[PBEsol+SOC] ClCrS [Pmmn]: theoretical VBM–CBM gap = 0.2 eV
[rev-vdW-DF2] Rb2PdBr4Cl2 [I4/mmm]: theoretical VBM–CBM gap = 0.6 eV
[r2SCAN] PtPd2Cu [Cmcm]: theoretical VBM–CBM gap = 0.0 eV
[r2SCAN] CNbTi [R3m], (11-20) face, 6.2 Å thin film: theoretical VBM–CBM gap = 0.0 eV
[PBEsol] Mo5Sc [Cmmm], (100) face, 11.1 Å thin film: theoretical VBM–CBM gap = 0.0 eV
[rev-vdW-DF2] Br7ILi2Y2 [Cm]: theoretical VBM–CBM gap = 2.4 eV
[vdW-DF3-opt1] BeCdHgS3 [P3m1]: theoretical VBM–CBM gap = 0.8 eV
[PBEsol] Ta8V8Fe5Co3 [P422]: theoretical VBM–CBM gap = 0.0 eV